DFT results

## decomposition of surface-bound SiH₃Cl to surface-bound SiH₂Cl and H on Si-terminated IrSi(011) (b < a < c) bearing an F precoverage of 5.1 per nm², simulation cell of 1.57 nm² in the surface plane
rev-vdW-DF2 results
remark: this method missed its lab check on clean surfaces' barriers; the clean surface's value is doubtful
TS energy shift, covered minus clean surface, gas-referenced: -0.11 eV